Simulation summary

Task: estimate the PET-OMat-S (machine-learned potential) result for Cu₁₂Ni₃Pt (space group #229).
Answer: formation energy from the elements -0.02 eV per atom

Q: What does PBEsol give for MnGa₂O₄ (manganese gallate) (space group #227) (remark: not the ground state)?
A: The formation energy from the elements is -1.81 eV per atom.

Task: estimate the r²SCAN+D3(BJ)+SOC result for Cu₂InSc₂ (space group #127).
Answer: formation energy from the elements -0.44 eV per atom

Q: What does r²SCAN-L give for C₂GeLa₂Si₃Ta₄ (space group #107) (remark: doubtful: it includes the strain energy of another functional's geometry)?
A: The formation energy from the elements is -0.62 eV per atom.

Q: What does MACE-MPA-0 (machine-learned potential) give for LaN₂OTa (space group #11)?
A: The formation energy from the elements is -2.01 eV per atom.

Q: What does r²SCAN+SOC give for Ta₅W₃ (space group #123)?
A: The formation energy from the elements is -0.08 eV per atom.

Q: What does r²SCAN+rVV10 give for CrW5Os2S8 (space group P1) (remark: doubtful: it includes the strain energy of another functional's geometry)?
A: The formation energy from the elements is -0.30 eV per atom.

Task: estimate the PBEsol result for Co₂Ge₂NiRu₅Si₆ (space group #1).
Answer: formation energy from the elements -0.56 eV per atom

Task: estimate the WC result for LaYRuCu (space group F-43m) (remark: doubtful: it includes the strain energy of another functional's geometry).
Answer: formation energy from the elements -0.18 eV per atom

Task: estimate the PET-OMat-S (machine-learned potential) result for CdCu₂Se₃SiTe (space group #8).
Answer: formation energy from the elements -0.32 eV per atom

Q: What does r2SCAN give for MoS₁₂WY₅ (space group #5)?
A: The formation energy from the elements is -1.77 eV per atom.

Task: estimate the HSE06 result for SSe₂SiSn₂Te (space group #8).
Answer: formation energy from the elements -0.37 eV per atom

Task: estimate the SCAN+rVV10 result for Ag3PS4 (space group Pmn21) (remark: doubtful: it includes the strain energy of another functional's geometry).
Answer: formation energy from the elements -0.29 eV per atom

Task: estimate the PBEsol result for ZrOTe (space group P4/nmm) (remark: doubtful: it includes the strain energy of another functional's geometry).
Answer: formation energy from the elements -2.19 eV per atom

Task: estimate the PBEsol result for Ti2TaVO8 (space group Imm2).
Answer: formation energy from the elements -2.88 eV per atom

Task: estimate the HSE06 result for Rb3HCl2 (space group P-3m1).
Answer: formation energy from the elements -1.42 eV per atom

Q: What does MACE-MPA-0+D3(BJ) (machine-learned potential) give for KLiO (space group Cmce)?
A: The formation energy from the elements is -1.63 eV per atom.

Task: estimate the PBEsol result for CrMo₂ (space group #164).
Answer: formation energy from the elements 0.08 eV per atom

Q: What does rVV10 give for an ultrathin sheet of Pd₂S₃ (space group #59) (1 ML)?
A: The formation energy from the elements is -0.25 eV per atom.

Q: What does SevenNet-0 (machine-learned potential) give for CoPTe (space group #29)?
A: The formation energy from the elements is -0.33 eV per atom.

Task: estimate the PET-MAD-S 1.6 (machine-learned potential) result for ordered CdS₀.₈Se₀.₂ (space group #82).
Answer: formation energy from the elements -0.81 eV per atom

Task: estimate the HSE06 result for HgZn3SSe3 (space group Cm).
Answer: formation energy from the elements -0.73 eV per atom

Task: estimate the r²SCAN+rVV10 result for a sheet of HfMo2O8 (space group P-3m1) (1 layer).
Answer: formation energy from the elements -2.54 eV per atom

Task: estimate the SevenNet-0 (machine-learned potential) result for CrMn₃V₄ (space group #123).
Answer: formation energy from the elements -0.23 eV per atom

Task: estimate the PBEsol result for In3BiS2SeTe3 (space group Imm2).
Answer: formation energy from the elements -0.20 eV per atom

Task: estimate the r2SCAN result for SrSnS2F (space group P4/nmm).
Answer: formation energy from the elements -1.98 eV per atom

Q: What does LDA give for HfSe₂SnTe₂ (space group #12) (remark: doubtful: it includes the strain energy of another functional's geometry)?
A: The formation energy from the elements is -0.63 eV per atom.

Task: estimate the PBEsol result for Pd3NiSb8 (space group R-3).
Answer: formation energy from the elements -0.33 eV per atom

Q: What does PBEsol give for In₃Sc₂Sr (space group #123)?
A: The formation energy from the elements is -0.46 eV per atom.

Q: What does r2SCAN give for GeHfRh (space group #189)?
A: The formation energy from the elements is -0.92 eV per atom.

Task: estimate the r2SCAN result for Ag₄Au₄Hf (space group #8).
Answer: formation energy from the elements -0.12 eV per atom

Task: estimate the PET-MAD-S 1.6 (machine-learned potential) result for Au₂HgY₂Zn₂ (space group #12).
Answer: formation energy from the elements -0.64 eV per atom